DFT results

| formula | symmetry | case | theory | result |
|---|---|---|---|---|
| tetragonal Ba₂LaCo₂TaO₈ | P4/mmm | neutral point defect La_Ba, simulation box of 28 atoms | r2SCAN+rVV10 | density of states within about 0.4 eV of the Fermi energy 0.194 states/eV per atom; DOS spin polarization near EF -61.04 %; net spin magnetization integrated over the cell 10.11 μB; maximum spin magnetic moment on a single atom 2.362 μB |
| orthorhombic TaNiTe₂ | Pmna | two-dimensional crystal, 1-layer | r2SCAN+rVV10 | cleavage energy Ecl 0.39 J/m² |